Calculated properties

We ran PBE0-D3(BJ)//ωB97X-D3(BJ) on the gas-phase ion-pair formation e⁻ + PH2(NEtMe) → PH2⁻ + NEtMe⁺ (rearranged) + e⁻ (remark: not checked against measurements) and found that its reaction threshold energy from thermochemistry at 0 K is 6.77 eV.